Computed values

Task: estimate the rev-vdW-DF2//r2SCAN+rVV10 result for the reaction [C3H7O]* + Hf(NMe2)4 → NMe2* + [C3H7O]Hf(NMe2)3 (Hf(NMe2)4 = tetrakis(dimethylamido)hafnium) at a full inhibitor layer of isopropanol (bound by iPrOH → C3H7O* + ½ H2; 3.8 per nm²) on bare ruthenium(0001) (surface cell area 1.57 nm²) (remark: not checked against measurements).
Answer: reaction energy from the separated reactants to the adsorbed products -0.49 eV

Task: estimate the optB88-vdW//rev-vdW-DF2 result for the reaction Mo((CH3)3CN)2(CH3)Cl* + H* → Mo((CH3)3CN)2Cl* + CH4* on Mo(110) (remark: this method puts whole depositions too far uphill; a ligand is bound by another atom than usual).
Answer: energy of reaction with all species adsorbed separately 0.35 eV